Compound & Symmetry & Theory & Energy above hull (E$_{hull}$) [meV atom⁻¹] & Cohesive energy (E$_{coh}$) [eV per atom] & Density [g cm⁻³] & SOC-corrected formation energy [eV per atom] \\
\hline
Sr$_{2}$RhTaO$_{6}$ & I4/m & DFT (r2SCAN) & 0.0 & 6.15 & 7.37 & -2.748 \\